First-principles data

When L10 PdPt (P4/mmm) is calculated with r2SCAN, the ⟨ε2^inter⟩ (800–2500 nm) is 52. We ran r2SCAN on Cu2MnInS4 (I-42m) and found that its ⟨ε2^inter⟩ (800–2500 nm) is 4.0. We ran r2SCAN on Ta2ZnAl (Amm2) and found that its ⟨ε2^inter⟩ (800–2500 nm) is 32. When CaIrGa3Al (Pmma) is calculated with r2SCAN, the ⟨ε2^inter⟩ (800–2500 nm) is 18. We ran r2SCAN on HfVAl6 (P4/mmm) and found that its ⟨ε2^inter⟩ (800–2500 nm) is 24. We ran r2SCAN on FeCo2Al3 (P4/mmm) and found that its ⟨ε2^inter⟩ (800–2500 nm) is 28. When MgAu5Bi (P4/mmm) is calculated with r2SCAN, the ⟨ε2^inter⟩ (800–2500 nm) is 60. We ran r2SCAN on SrY2Ge2 (P4/mbm) and found that its ⟨ε2^inter⟩ (800–2500 nm) is 17. When ordered Zr0.5Ti0.5Cu2 (P4/mmm) is calculated with r2SCAN, the ⟨ε2^inter⟩ (800–2500 nm) is 35. When Y6SnGe2S3 (C2/m) is calculated with r2SCAN, the ⟨ε2^inter⟩ (800–2500 nm) is 15. When V2WRu5 (Pbam) is calculated with r2SCAN, the ⟨ε2^inter⟩ (800–2500 nm) is 48. We ran r2SCAN on Y2InAl2 (Cmmm) and found that its ⟨ε2^inter⟩ (800–2500 nm) is 22. We ran r2SCAN on Cu2Au (Pnma) and found that its ⟨ε2^inter⟩ (800–2500 nm) is 16. We ran r2SCAN on ZrCu2P2 (P-3m1) and found that its ⟨ε2^inter⟩ (800–2500 nm) is 22. When BaLaPd2Sb2 (P-3m1) is calculated with r2SCAN+rVV10, the ⟨ε2^inter⟩ (800–2500 nm) is 12. When ZrIrP (P21/m) is calculated with r2SCAN, the ⟨ε2^inter⟩ (800–2500 nm) is 22. We ran r2SCAN on TiAu2Zn2 (Cmcm) and found that its ⟨ε2^inter⟩ (800–2500 nm) is 39. We ran r2SCAN on La2TaNbN5 (Cmc2_1) and found that its ⟨ε2^inter⟩ (800–2500 nm) is 11. We ran r2SCAN on Ti2CrNiRh2Al2 (P-4m2) and found that its ⟨ε2^inter⟩ (800–2500 nm) is 27. We ran r2SCAN on Ru6ZnP4 (P-6m2) and found that its ⟨ε2^inter⟩ (800–2500 nm) is 37. When Mo12Ga2AlSi (Pmmm) is calculated with r2SCAN, the ⟨ε2^inter⟩ (800–2500 nm) is 48. When AlGeTe3 (Cmc2_1) is calculated with r2SCAN+rVV10, the ⟨ε2^inter⟩ (800–2500 nm) is 9.1. We ran r2SCAN on Ti4MnCo (P4/mmm) and found that its ⟨ε2^inter⟩ (800–2500 nm) is 33. We ran r2SCAN on BaAuSn3 (I4mm) and found that its ⟨ε2^inter⟩ (800–2500 nm) is 32.